Computed values

Q: What does DFT (r2SCAN) give for interstitial H (charge 0; as H on metal; nearest metals Zn at 1.8 Å, In at 2.4 Å, Zn at 2.5 Å, In at 2.9 Å and Ga at 3.2 Å) in a-InGaZnO4 at a low density of 5.53 g/cm³ (remark: not checked against measurements; a learned potential made the glass; this form is never the stable one in HSE06)?
A: The standard deviation of the whole ESR pattern from In, Ga and H hyperfine splittings is 21.4 mT, the standard deviation of the whole ESR pattern from In, Ga and H hyperfine splittings (without the nucleus that adds most) is 11.5 mT and the participation ratio of the spin (as a share of a cell of about 170 atoms) is 0.028.

Q: What does RPBE//rev-vdW-DF2 give for the reaction Ru(EtCp)2* → Ru(EtCp)* + (EtCp)* on Ru(0001) precovered with 10.1 H per nm² (1.59 nm² cell) (remark: the search may have missed a lower arrangement of the layer; the clean surface's value is doubtful; DFT didn't follow the whole path)?
A: The energy of the transition state less that on the clean surface, both relative to the gas is 0.03 eV.

Q: What does B2GP-PLYP-D3(BJ)//ωB97X-D3(BJ) give for gaseous RuCl2(CO) (name: carbonyldichlororuthenium) (remark: the singlet is spin-contaminated, so the true gap may differ much)?
A: The electronic energy of the singlet relative to the triplet is 0.29 eV.

Q: What does DFT (r2SCAN) give for an O atom (bonded to 1 In, 1 Ga and 2 Zn; 3.08 Å from the defect) at interstitial H (charge -1; as H on metal; nearest metals In at 1.7 Å, In at 3.1 Å, In at 3.3 Å, Ga at 3.6 Å and Zn at 3.7 Å) in amorphous oxide with a metal composition of In:Ga:Zn = 3:1:2 (remark: not checked against measurements; a learned potential made the glass; usually not the lowest form at this charge; without the cell's charged background, about 0.2 eV higher per unit of positive charge; with the core hole its sign may differ)?
A: The initial-state O 1s binding-energy shift (relative to its element's mean in the defect-free film) is -0.01 eV and the initial-state O 1s binding-energy shift (relative to the same atom without the defect) is -0.28 eV.

Task: estimate the PBEsol ΔSCF on r2SCAN+rVV10 geometries result for a surface Ti atom (bonded to 8 Si, and to C of the adsorbate; level with the adsorbate-free surface's top heavy atom) beside reacted SiHMe3 (split into C3H9Si (on Si and Ti) and H (on Si and Ti)) on clean (001)-oriented C54 TiSi2 surface (coverage 0.64 per nm²) (remark: its lab check passed, but had no case like this; the thin slab distorts; the surface is metastable, as it has a lower form; other products may be lower).
Answer: core-level Ti 2p3/2 binding-energy shift (relative to the substrate's own line) 0.55 eV

Q: What does DFT (r2SCAN) give for Sb on Mo's site at the top of the slip by 1/2[1-11] on (110) in Mo (Im-3m)?
A: The Bader charge of Sb (on the site nearest the fault plane) is -0.50 e, the distance from Sb to its nearest atom (on the site nearest the fault plane) is 2.779 Å, the Bader charge of Sb (far from the fault) is -0.51 e, the distance from Sb to its nearest atom (far from the fault) is 2.793 Å and the relaxation volume (far from the fault) is 3.8 Å³.

Q: What does r2SCAN-D4/SMD//B3LYP-D4 with no outer waters and a literature proton hydration energy give for the aqueous equilibrium [Hf(OH)2(H2O)6]²⁺ + NO3⁻ + H⁺ ⇌ [Hf(NO3)(OH)(H2O)5]²⁺ + 2 H2O (ligand, in any protonation state: nitrate) (remark: not checked against measurements, and ωB97M-V/SMD's mean absolute error on binding constants is 8.1 log units)?
A: The log10 of the equilibrium constant at 25 °C is 2.8.

Q: What does DFT (r2SCAN) give for the 30° Shockley partial in GaSb (F-43m) (Burgers vector 1/6⟨112⟩, line along ⟨110⟩, glide plane (111), core structure: Ga core: glide set, with its core atoms paired along the line; Sb core: glide set, unreconstructed, dipole array with cores 21 Å apart) (remark: not checked against measurements)?
A: The lowest change in an atom's Voronoi volume from the bulk (at the Ga core) is -5.3 % and the highest change in an atom's Voronoi volume from the bulk (at the Ga core) is 9.7 %.

Task: estimate the ωB97X-D3(BJ) result for the reactant complex of the gas-phase ligand exchange Nb((CH3)3CN)(N(CH3)2)3 + Al(CH3)3 → Nb((CH3)3CN)(N(CH3)2)2(CH3) + Al(N(CH3)2)(CH3)2 (singlet).
Answer: Al-N distance (bond that the reaction forms) 2.02 Å and Al-N Mayer bond order (bond that the reaction forms) 0.42

Q: What does DFT (r2SCAN) give for H interstitial in 5:1:3 (In:Ga:Zn) amorphous In-Ga-Zn oxide (168-atom sample no. 5, Fermi level at the conduction band minimum, against ½H2) (remark: a learned potential made the glass; not checked against measurements; the trap may ionise in a larger cell)?
A: The formation energy at the most stable site (charge -1, as a hydroxyl beside two trapped electrons) is 0.57 eV.

Q: What does detailed balance with unit sticking on RPBE//rev-vdW-DF2 give for Rh(Me-amd)(CO)2 adsorbed on Si-terminated MnP-type RhSi(011) (axes b < a < c) (Me-amd: N,N'-dimethylacetamidinate) (remark: the same calculation in rev-vdW-DF2 missed its lab check on binding energies; some starts fell apart, so it may be short-lived)?
A: The log10 of the desorption rate constant in s⁻¹ (200 °C) is 3.5, the log10 of the desorption rate constant in s⁻¹ (300 °C) is 6.3 and the log10 of the desorption rate constant in s⁻¹ (400 °C) is 8.3.

Q: What does LDA on r2SCAN+rVV10 geometries give for a freestanding (100)-oriented HfO2 thin film 6 cation layers thick, cut from the ferroelectric orthorhombic Pca2_1 phase (polar axis c, at +1.5% biaxial strain, bare) (remark: not checked against measurements)?
A: The energy of the equally strained crystal that it was cut from relative to the bulk monoclinic (P21/c) phase without strain is 89.3 meV per cation.